Simulation summary

- GaIn4BP3As3 (Cm): WC (remark: doubtful: it includes the strain energy of another functional's geometry) alloy formation enthalpy from the Cm parent compounds In4Ga2P3As3 and In4B2P3As3 7.747 meV/atom